amorphous gallium zinc oxide with an atomic Ga:Zn ratio of 5:1, O atom (bonded to 3 Ga; 2.75 Å from the defect) at an O vacancy holding one H (charge +1; as H on metal; the missing O was bonded to 3 Ga; nearest metals Ga at 1.6 Å, Ga at 1.9 Å, Ga at 3.0 Å, Ga at 3.2 Å and Ga at 3.6 Å)
functional: r²SCAN
remark: such values missed their lab check; a learned potential made the glass; includes a lasting rearrangement of the glass
¹⁷O C_Q: 5.08 MHz
electric-field-gradient (EFG) asymmetry η: 0.66

amorphous Ga-Zn oxide (Ga:Zn = 2:1), O atom (bonded to 2 Ga and 1 Zn; 3.62 Å from the defect) at interstitial H (charge +1; as a hydroxyl; nearest metals Ga at 2.4 Å, Zn at 2.5 Å, Ga at 2.6 Å, Ga at 3.0 Å and Ga at 3.1 Å)
functional: r²SCAN
remark: such values missed their lab check; a learned potential made the glass
¹⁷O C_Q: 4.10 MHz
electric-field-gradient (EFG) asymmetry η: 0.16

amorphous In-Zn oxide (In:Zn = 1:1), O atom (bonded to 1 In and 2 Zn at 1.94 to 2.04 Å), defect-free, quenched sample 7
functional: HSE06 on r2SCAN geometries
remark: such values missed their lab check; a learned potential made the glass
¹⁷O C_Q: 5.08 MHz

amorphous oxide with a metal composition of In:Ga:Zn = 3:2:1, O atom (bonded to 2 In and 1 Ga; 2.82 Å from the defect) at interstitial H (charge -1; as H on metal; nearest metals Zn at 1.7 Å, In at 1.8 Å, In at 2.6 Å, In at 3.3 Å and Ga at 3.7 Å)
functional: r²SCAN
remark: such values missed their lab check; a learned potential made the glass; usually not the lowest form at this charge
¹⁷O C_Q: 4.78 MHz
electric-field-gradient (EFG) asymmetry η: 0.51

amorphous gallium zinc oxide with an atomic Ga:Zn ratio of 1:2, O atom (bonded to 4 Zn; 3.81 Å from the defect) at interstitial H (charge +1; as a hydroxyl; nearest metals Ga at 2.5 Å, Zn at 2.5 Å, Zn at 2.8 Å, Ga at 3.0 Å and Zn at 3.3 Å)
functional: HSE06 on r2SCAN geometries
remark: such values missed their lab check; a learned potential made the glass; includes a lasting rearrangement of the glass; the sign means little, as η is near 1
¹⁷O C_Q: 2.07 MHz

amorphous oxide with a metal composition of In:Ga:Zn = 1:1:2, O atom (bonded to 1 In, 1 Ga and 1 Zn; to 1 In, 1 Ga and 2 Zn without the defect; 2.44 Å from the defect) at an O vacancy holding one H (charge +1; as H on metal; the missing O was bonded to 1 In and 2 Zn; nearest metals Zn at 1.9 Å, Zn at 1.9 Å, In at 2.8 Å, Ga at 3.2 Å and Ga at 3.4 Å)
functional: HSE06 on r2SCAN geometries
remark: such values missed their lab check; a learned potential made the glass
¹⁷O C_Q: 4.90 MHz

amorphous indium gallium oxide with an atomic In:Ga ratio of 3:1, O atom (bonded to 4 In; 3.66 Å from the defect) at interstitial H (charge +1; as a hydroxyl; nearest metals In at 2.4 Å, In at 2.4 Å, In at 2.8 Å, In at 2.9 Å and In at 2.9 Å)
functional: LAK on r2SCAN geometries
remark: such values missed their lab check; a learned potential made the glass; the sign means little, as η is near 1
¹⁷O C_Q: -1.64 MHz

low-density a-InGaZnO₄ (ρ = 5.24 g/cm³), O atom (bonded to 1 In, 1 Ga and 1 Zn; 2.84 Å from the defect) at an O vacancy with one H 2.5 Å away (charge -1; as H on metal; the missing O was bonded to 1 In and 2 Zn; the metals nearest to the vacant site are Zn at 1.2 Å, In at 1.9 Å, Zn at 2.8 Å, Ga at 3.1 Å and Ga at 3.4 Å)
functional: HSE06 on r2SCAN geometries
remark: such values missed their lab check; a learned potential made the glass; metals trap two of the electrons, and in HSE06 such forms are almost never as stable as charge +1
¹⁷O C_Q: 5.13 MHz

amorphous indium gallium oxide with an atomic In:Ga ratio of 1:2, O atom (bonded to 2 In and 1 Ga at 1.92 to 2.15 Å), defect-free quenched configuration #7
functional: r²SCAN
remark: such values missed their lab check; a learned potential made the glass
¹⁷O C_Q: 4.22 MHz
electric-field-gradient (EFG) asymmetry η: 0.64

amorphous oxide with a metal composition of In:Ga:Zn = 5:1:6, O atom (of a hydroxyl; neighbours In at 2.06 Å (which has 6 O), In at 2.42 Å (5 O); H at 0.983 Å; 0.98 Å from the defect) at interstitial H (charge +1; as a hydroxyl; nearest metals Ga at 2.4 Å, In at 2.6 Å, Zn at 2.9 Å, In at 3.1 Å and In at 3.2 Å)
functional: LAK on r2SCAN geometries
remark: such values missed their lab check; a learned potential made the glass; the sign means little, as η is near 1
¹⁷O C_Q: -5.50 MHz
electric-field-gradient (EFG) asymmetry η: 0.97

amorphous oxide with a metal composition of In:Ga:Zn = 10:1:1, O atom (bonded to 3 In and 1 Ga at 1.89 to 2.51 Å), defect-free quenched configuration #5
functional: HSE06 on r2SCAN geometries
remark: such values missed their lab check; a learned potential made the glass
¹⁷O C_Q: -1.48 MHz

non-crystalline Ga₂O₃, O atom (bonded to 4 Ga at 1.85 to 2.16 Å), defect-free quenched configuration #5
functional: HSE06 on r2SCAN geometries
remark: such values missed their lab check; a learned potential made the glass; the sign means little, as η is near 1
¹⁷O C_Q: 2.41 MHz

amorphous oxide with a metal composition of In:Ga:Zn = 2:1:3, O atom (bonded to 2 In, 1 Ga and 1 Zn; 2.22 Å from the defect) at interstitial H (charge +1; as a hydroxyl; nearest metals Zn at 2.4 Å, In at 2.5 Å, Zn at 2.7 Å, In at 2.7 Å and Ga at 3.0 Å)
functional: HSE06 on r2SCAN geometries
remark: such values missed their lab check; a learned potential made the glass; includes a lasting rearrangement of the glass
¹⁷O C_Q: -3.67 MHz

amorphous indium zinc oxide with an atomic In:Zn ratio of 1:2, O atom (bonded to 3 In and 1 Zn; 3.44 Å from the defect) at interstitial H (charge -1; as H on metal; nearest metals Zn at 1.6 Å, Zn at 1.8 Å, Zn at 2.5 Å, In at 2.9 Å and Zn at 3.3 Å)
functional: HSE06 on r2SCAN geometries
remark: such values missed their lab check; a learned potential made the glass; usually not the lowest form at this charge
¹⁷O C_Q: 1.66 MHz

amorphous indium gallium oxide with an atomic In:Ga ratio of 1:5, O atom (bonded to 3 Ga at 1.83 to 2.00 Å), defect-free quenched configuration #5
functional: r²SCAN
remark: such values missed their lab check; a learned potential made the glass
¹⁷O C_Q: 5.10 MHz
electric-field-gradient (EFG) asymmetry η: 0.44

amorphous oxide with a metal composition of In:Ga:Zn = 1:3:6, O atom (bonded to 1 Ga and 3 Zn at 1.93 to 2.07 Å), defect-free quenched configuration #7
functional: r²SCAN
remark: such values missed their lab check; a learned potential made the glass
¹⁷O C_Q: 1.19 MHz
electric-field-gradient (EFG) asymmetry η: 0.14

amorphous indium zinc oxide with an atomic In:Zn ratio of 1:3, O atom (bonded to 2 In and 2 Zn at 1.97 to 2.27 Å), defect-free quenched configuration #5
functional: HSE06 on r2SCAN geometries
remark: such values missed their lab check; a learned potential made the glass
¹⁷O C_Q: -2.55 MHz

amorphous gallium zinc oxide with an atomic Ga:Zn ratio of 1:1, O atom (bonded to 1 Ga and 3 Zn at 1.92 to 2.09 Å), defect-free quenched configuration #5
functional: HSE06 on r2SCAN geometries
remark: such values missed their lab check; a learned potential made the glass
¹⁷O C_Q: -2.60 MHz

amorphous oxide with a metal composition of In:Ga:Zn = 1:2:1, O atom (bonded to 1 In, 1 Ga and 1 Zn; 2.73 Å from the defect) at an O vacancy holding one H (charge -1; as H on metal; the missing O was bonded to 1 In, 1 Ga and 1 Zn; nearest metals Ga at 1.8 Å, Zn at 2.1 Å, In at 2.6 Å, Zn at 3.0 Å and Ga at 3.2 Å)
functional: HSE06 on r2SCAN geometries
remark: such values missed their lab check; a learned potential made the glass; it may ionize in a larger cell; metals trap two of the electrons, and in HSE06 such forms are almost never as stable as charge +1
¹⁷O C_Q: 5.07 MHz

amorphous oxide with a metal composition of In:Ga:Zn = 1:1:4, O atom (bonded to 1 In, 1 Ga and 2 Zn at 1.89 to 2.14 Å), defect-free quenched configuration #5
functional: HSE06 on r2SCAN geometries
remark: such values missed their lab check; a learned potential made the glass
¹⁷O C_Q: 3.92 MHz

amorphous oxide with a metal composition of In:Ga:Zn = 3:1:2, O atom (bonded to 3 In and 1 Zn; 3.23 Å from the defect) at an O vacancy with one H 4.4 Å away (charge -1; as H on metal; the missing O was bonded to 3 In; the metals nearest to the vacant site are In at 1.5 Å, In at 2.2 Å, Ga at 2.5 Å, In at 2.7 Å and In at 3.5 Å)
functional: r²SCAN
remark: such values missed their lab check; a learned potential made the glass; it may ionize in a larger cell; metals trap two of the electrons, and in HSE06 such forms are almost never as stable as charge +1; includes a lasting rearrangement of the glass
¹⁷O C_Q: 2.42 MHz
electric-field-gradient (EFG) asymmetry η: 0.81

amorphous In-Ga-Zn oxide (In:Ga:Zn = 3:1:1), O atom (bonded to 2 In and 2 Ga; 4.00 Å from the defect) at an O vacancy holding one H (charge -1; as H on metal; the missing O was bonded to 2 In and 2 Zn; nearest metals Zn at 1.7 Å, Zn at 1.9 Å, In at 2.4 Å, Zn at 2.5 Å and Ga at 3.2 Å)
functional: r²SCAN
remark: such values missed their lab check; a learned potential made the glass; it may ionize in a larger cell; metals trap two of the electrons, and in HSE06 such forms are almost never as stable as charge +1; includes a lasting rearrangement of the glass
¹⁷O C_Q: -1.99 MHz
electric-field-gradient (EFG) asymmetry η: 0.48

amorphous oxide with a metal composition of In:Ga:Zn = 2:3:1, O atom (bonded to 1 Ga and 2 Zn; 2.73 Å from the defect) at an O vacancy holding two H (charge +2; as one H on metal and a hydroxyl; the missing O was bonded to 2 In and 1 Ga; nearest metals Ga at 1.8 Å, In at 2.1 Å, In at 2.5 Å, Ga at 2.9 Å and Zn at 3.1 Å)
functional: r²SCAN
remark: such values missed their lab check; a learned potential made the glass
¹⁷O C_Q: 5.67 MHz
electric-field-gradient (EFG) asymmetry η: 0.61

amorphous In-Ga oxide (In:Ga = 2:1), O atom (bonded to 4 In; 2.62 Å from the defect) at an O vacancy holding one H (charge +1; as H on metal; the missing O was bonded to 4 In; nearest metals In at 2.0 Å, In at 2.3 Å, In at 2.4 Å, In at 2.5 Å and In at 3.3 Å)
functional: HSE06 on r2SCAN geometries
remark: such values missed their lab check; a learned potential made the glass; includes a lasting rearrangement of the glass
¹⁷O C_Q: 1.96 MHz